Simulation summary

## trigonal CrLaTeO6 (#163)
DFT-r2SCAN results
heat of formation: -2.35 eV atom⁻¹